O/Ag(111) system at an applied strain of +1% by r2SCAN (our DFT code, free layers: 2, k points: 12, layers: 5, vacuum ang: 18) → O adatom adsorption energy (1/4 ML) -0.686 eV, oxygen adsorption energy for the coverage step from 1/4 to 1/2 ML 0.41 eV, differential O adsorption energy from 1/2 to 1 ML 1.57 eV, Δφ(θ = 1/4 ML) 1.11 eV, wavenumber of the perpendicular mode of adsorbed O at 1/4 ML 371 cm^-1
boron jump along the Si⁰-Si²⁺-O linkage with its Si²⁺ replaced by Sn in model A of the Si(001)-SiO$_{2}$ interface (entry 32, Si-Si = 2.36 Å, Si-O-Si = 142°) by HSE06 (CP2K, on relaxed structures, mesh: 1) → formation energy with the atom's chemical potential taken in crystalline Si 2.18 eV, ΔE of the hop -0.381 eV
Cu Σ9(221) GB with two C interstitials (sites 1 and 2) by PET-MAD (a learned potential) → segregation energy per defect -0.0329 eV, grain boundary excess energy 0.821 J/m², excess volume per unit area 0.768 Å
insertion channel of the CHF + H$_{3}$Si-Cl reaction by OrbMol (a learned potential, on PBE0 structures) → complex binding energy 3.79 kJ/mol, E(products) − E(reactants) -211.88 kJ/mol
Ru (10$\bar{1}$1) GB + 2 O (interstitial, sites 1 and 2) by LDA (CP2K, on a learned potential's structure) → specific resistance 1.501 fΩ m²
B hop at the Si(001)–SiO$_{2}$ boundary (model B, path Si²⁺-O-Ge, Ge-for-Si⁴⁺ substitution, across 21, θ(Si-O-Si) = 150°) by PET-MAD (a learned potential) → ΔE of the hop -1.04 eV, diffusion barrier 0.185 eV
a-Ti$_{0.50}$(Si,Ge)0.50/Si$_{0.5}$Ge$_{0.5}$ contact sample 15 with the Ga dopant at void site 1 of the film (neighbours: 3 Ge, 2 Si) by r2SCAN (VASP, relaxed) → E$_{seg}$ relative to the bulk -0.542 eV, electron barrier height shift -0.245 eV, ΔV (doped − undoped) 6.65 Å^3
B for Si in plane 4 (site 1, with 4 Si as neighbours) at a contact of amorphous Ti0.50Si0.50 on Si, sample 6 by r2SCAN (VASP, relaxed) → E$_{seg}$ relative to the bulk -0.644 eV, electron barrier height shift 0.676 eV, ΔV (doped − undoped) -11.0 Å^3